[rev-vdW-DF2] GeBi2Te4 [R3m], Au substituting for Ge, 1 in 4 (remark: doubtful: it includes the strain energy of another functional's geometry): ΔE_sub = 0.83 eV
[PBEsol] δ-titanium(II) hydride [Fm-3m], Pb-on-Ti substitution (Pb_Ti), site fraction 1/8: ΔE_sub = 4.86 eV
[r2SCAN] Ga4PAs3 [R3m], Si-on-Ga substitution (Si_Ga) (site 4 of 4), biaxial ε∥ = -0.5% in (0001) ({111} in cubic indices), 1/16 substitution (remark: doubtful: it includes the strain energy of another functional's geometry): ΔE_sub = 1.57 eV
[PBE] W3MoN4 [P-6m2], C substituting for N (next to 6 W), 1 in 12: ΔE_sub = -0.57 eV
[PBEsol] Al4Bi2O9 [Pbam], Pb-on-Bi substitution (Pb_Bi), site fraction 1/4: ΔE_sub = 1.57 eV
[PBEsol] Al2VTi3C2 [P3m1], Mn-on-Ti substitution (Mn_Ti) (site 3 of 3), site fraction 1/12: ΔE_sub = 1.32 eV
[PET-OMat-S (machine-learned potential)] Ga5Al3Se8 [P3m1], Ge substituting for Al (site 3 of 3), 1 in 9 (remark: doubtful: it includes the strain energy of another functional's geometry): ΔE_sub = 1.72 eV
[PBEsol] perovskite caesium cadmium fluoride, Al-on-Cd substitution (Al_Cd), site fraction 1/7 (remark: doubtful): ΔE_sub = -3.38 eV
[PBEsol] Si4CGe3 [Amm2], Sb-on-Ge substitution (Sb_Ge) (site 2 of 2), site fraction 1/12: ΔE_sub = 0.70 eV
[LDA] Al4CuTi [I4/mmm], Zn-on-Cu substitution (Zn_Cu), site fraction 1/4 (remark: doubtful: it includes the strain energy of another functional's geometry): ΔE_sub = -0.20 eV
[PBE] Al2PAs [P-4m2], N-on-P substitution (N_P), site fraction 1/8 (remark: doubtful: it includes the strain energy of another functional's geometry): ΔE_sub = 0.07 eV
[LAK] delta-tungsten mononitride [P-6m2], C-on-N substitution (C_N), site fraction 1/18 (remark: doubtful: it includes the strain energy of another functional's geometry): ΔE_sub = -0.64 eV